Simulation summary

## B20 nickel monosilicide [P2_13], rhodium on the silicon site, sublattice concentration 1/16
r2SCAN results
density of states within about 0.4 eV of the Fermi energy: 0.315 states/eV per atom